Simulation summary

Task: estimate the r2SCAN result for B at the Σ3(110) twist GB in bcc Mo (1.19 solute atoms per nm²) (remark: this method missed its lab check).
Answer: strongest-binding-site segregation energy, relative to the most stable site in bulk Mo (negative if bound) -1.27 eV